DFT results

We ran rev-vdW-DF2 on adsorbed HCO on N/Ti-terminated TiN(100) and found that its net Bader charge on the adsorbate is -0.10 e, its work function change on adsorption (one adsorbate per 1.07 nm²) is 0.31 eV and its highest harmonic wavenumber of the adsorbate is 2907 cm-1.